First-principles data

We ran DFT (r2SCAN) on Zr2N [No. 162] and found that its bulk modulus is 178 GPa.
We ran DFT (r2SCAN) on SnAu2Sr2 [No. 71] and found that its bulk modulus is 53 GPa.
When natisite-type TiNa2GeO5 is calculated with DFT (r2SCAN), the bulk modulus is 94 GPa.
We ran r2SCAN+rVV10 on SnIn4Li4 [No. 139] and found that its bulk modulus is 39 GPa.